Simulation summary

Si on Ga's site near the interface of Si3N4 on the polar faces of GaN (5.9 Å into the GaN from interface 1, the Ga face, (0001), of GaN against Si3N4, at a site bonded to 4 N) was studied in r²SCAN (remark: one site in one model; shallow levels aren't counted), where its stable charge from the valence band maximum to the conduction band minimum of GaN equals 1 e.